Calculated properties

Cu1 Hf1 P2 [P4/nmm]
functional: N12
remark: doubtful: it includes the strain energy of another functional's geometry
ΔEf: -0.86 eV per atom

ScRhCuSi2 [I-4m2]
functional: SOGGA
remark: doubtful: it includes the strain energy of another functional's geometry
ΔEf: -0.80 eV per atom